Calculated properties

r²SCAN gives a neutral B vacancy in Hf4BN3 (space group Pm-3m) (32-atom cell, from the pure elements) a defect formation energy of 1.18 eV.

rev-vdW-DF2 predicts that a neutral Cd-on-Zn antisite (site 6 of 7) in CdZn7S6Se2 (space group P3m1) (48-atom cell, from the pure elements) (remark: doubtful: it includes the strain energy of another functional's geometry) has a defect formation energy of 0.65 eV.